{"compound": "Ru2Al3", "space_group": "I4/mmm, no. 139", "system": "Os2Al3-type, (010)[100] shear, other stress components relaxed", "method": "r²SCAN", "remark": "past the first instability in r2SCAN", "length of the most stretched Ru–Al bond at 24.5% shear strain [angstrom]": 2.806, "length of the most stretched Ru–Al bond at 28% shear strain [angstrom]": 2.854, "length of the most stretched Ru–Al bond at 31.5% shear strain [angstrom]": 2.904, "length of the most stretched Ru–Al bond at 32.4% shear strain [angstrom]": 2.919, "length of the most stretched Ru–Al bond at 33.2% shear strain [angstrom]": 2.931, "length of the most stretched Ru–Al bond at 34.1% shear strain [angstrom]": 2.945}